crystal & space group & system & method & remark & result \\
\hline
WMoO6 & Pmn21 & -1% biaxial strain in the (010) plane & rev-vdW-DF2 & - & m$_h$* (harmonic average over directions) 1.820 m_0; energy relative to the unstrained structure 2.554 meV/atom; average in-plane stress (tensile positive) -3.171 GPa \\
AlB5P6 & Cm & +0.8% uniaxial strain along [100] & GFN1-xTB (tight binding) & - & m$_h$* (harmonic average over directions) 0.230 m_0; energy relative to the unstrained structure 0.621 meV/atom; uniaxial stress (+ tensile, − compressive) 1.845 GPa \\
ordered Ba$_{0.5}$Ca$_{0.5}$SnO$_3$ & P4/mmm & - & GGA-PBE & doubtful & m$_h$* (harmonic average over directions) 1.012 m_0 \\
Sr2HfTiO6 & Amm2 & - & LDA & - & m$_h$* (harmonic average over directions) 1.300 m_0 \\
Pb2ZnSSe2 & Cm & - & GLLB-SC & doubtful & m$_h$* (harmonic average over directions) 0.495 m_0 \\
CdO$_2$Sn & Cm & - & LDA & - & m$_h$* (harmonic average over directions) 1.995 m_0 \\
ordered In$_{0.75}$Ga$_{0.25}$Se$_{0.5}$S$_{0.5}$ & P3m1 & -1.5% biaxial strain parallel to (0001) & r2SCAN+D3(BJ) & - & m$_h$* (harmonic average over directions) 0.339 m_0 \\
In2Al2SbAs3 & Pm & - & LDA & doubtful & m$_h$* (harmonic average over directions) 0.091 m_0 \\
Al$_2$Cd$_3$O$_8$Si & Cm & - & r²SCAN & - & m$_h$* (harmonic average over directions) 3.972 m_0 \\
NSc & P6$_3$/mmc & +0.75% biaxial strain parallel to (0001) & GGA-PBE & - & m$_h$* (harmonic average over directions) 0.345 m_0; energy relative to the unstrained structure 1.414 meV/atom; average in-plane stress (tensile positive) 2.357 GPa \\
AlGaInP$_3$ & P3m1 & - & GGA-PBE & - & m$_h$* (harmonic average over directions) 0.239 m_0 \\
GaAl5N6 & Amm2 & - & r²SCAN & - & m$_h$* (harmonic average over directions) 0.526 m_0 \\
ordered ZnSn$_{0.5}$Ge$_{0.5}$N$_2$ & Pc & +1.5% strain along the [001] axis, no transverse cell relaxation & GGA-PBE & doubtful: the differences between the cells may be largely numerical noise or rounding & m$_h$* (harmonic average over directions) 0.262 m_0 \\
AlN & - & +0.8% axial strain in the [0001] direction & revPBE & - & m$_h$* (harmonic average over directions) 0.699 m_0 \\
ordered SnHf$_{0.5}$Ti$_{0.5}$O$_3$ & Pmm2 & - & GGA-PBE & doubtful & m$_h$* (harmonic average over directions) 0.515 m_0 \\
ScGa2AlN4 & Pm & - & LDA & - & m$_h$* (harmonic average over directions) 1.354 m_0 \\
ordered Hg$_{0.25}$Zn$_{0.75}$Te & Amm2 & - & GGA-PBEsol & - & m$_h$* (harmonic average over directions) 0.110 m_0 \\
SnWO5 & Cm & at 2.5 GPa & GGA-PBEsol & doubtful & m$_h$* (harmonic average over directions) 5.332 m_0 \\
ordered GaP$_{0.5}$As$_{0.5}$ & Cm & +0.8% axial strain in the [001] direction & GLLB-SC & - & m$_h$* (harmonic average over directions) 0.215 m_0 \\
Ga$_2$MnO$_4$ & Fd$\bar{3}$m & - & MS2 & doubtful & m$_h$* (harmonic average over directions) 3.541 m_0 \\
Ge$_2$S$_3$Sn & Cm & - & GGA-PBE & doubtful: it relaxed to a cell whose proportions differ from the given one's by over 8% & m$_h$* (harmonic average over directions) 0.284 m_0 \\
Bi$_3$GeSbTe$_7$ & P3m1 & - & optB88-vdW & - & m$_h$* (harmonic average over directions) 0.068 m_0 \\
NbO$_5$V & Pm & biaxially strained by +1.6% in the (001) plane, cell otherwise fixed & GGA-PBE & - & m$_h$* (harmonic average over directions) 2.044 m_0 \\
GaBNAs & P-6m2 & - & GGA-PBEsol & - & m$_h$* (harmonic average over directions) 0.216 m_0 \\